Simulation summary

crystal  case  theory  remark  result
amorphous Si3N4 with 4.3 NH2 and 4.3 NH per nm²  reaction N-H* + HfCl4 → N-HfCl3* + HCl at a full inhibitor layer of trichloro(propyl)silane (bound by Si(nPr)Cl3 + H* → SiC3H7Cl2* + HCl; 2.6 per nm²), less one molecule per cell,, 1.16 nm² cell  r2SCAN+rVV10  an unconfirmed saddle; one patch of a glass that a learned potential made; the slab has a lower form  reacting Hf-N distance at the transition state 2.07 Å; shorter of the two reacting N-H distances at the TS 2.59 Å; max of the two reacting N-H distances at the TS 3.69 Å; reacting Hf-Cl distance at the transition state 4.17 Å; reacting H-Cl distance at the transition state 1.29 Å
bare Cu(111) surface  reaction Hf(NMe2)4 → Hf(NMe2)3* + NMe2* (Hf(NMe2)4 = tetrakis(dimethylamido)hafnium) at a full inhibitor layer of acetylacetone (enol) (bound by Hacac → C5H7O2* + ½ H2; 2.7 per nm²), less one molecule per cell,, slab cell with a surface area of 1.48 nm²  r2SCAN+rVV10  the inhibitors move aside, over an unknown barrier  reacting Hf-N distance at the transition state 3.23 Å; reacting Hf-Cu distance at the transition state 2.74 Å; reacting N-Cu distance at the transition state 1.99 Å
clean C54-TiSi$_{2}$(001)  reaction Hf(NMe2)4 → Hf(NMe2)3* + NMe2* (Hf(NMe2)4 = tetrakis(dimethylamido)hafnium) at a full inhibitor layer of pyridine (bound by pyridine → C5H4N* + H*; 3.8 per nm²), slab cell with a surface area of 1.57 nm²  r2SCAN+rVV10  an unconfirmed saddle; the inhibitors move aside, over an unknown barrier; the slab has a lower form  reacting Hf-N distance at the transition state 2.73 Å; reacting N-Ti distance at the transition state 2.21 Å
bare W(110) surface  reaction Hf(NMe2)4 → Hf(NMe2)3* + NMe2* (Hf(NMe2)4 = tetrakis(dimethylamido)hafnium) at a full inhibitor layer of (diethylamino)trimethylsilane (bound by SiMe3(NEt2) → SiC7H18N* + ½ H2; 2.0 per nm²), slab cell with a surface area of 1.48 nm²  r2SCAN+rVV10  an unconfirmed saddle; other bonds change too; the inhibitors move aside, over an unknown barrier  reacting Hf-N distance at the transition state 3.17 Å; reacting N-W distance at the transition state 2.19 Å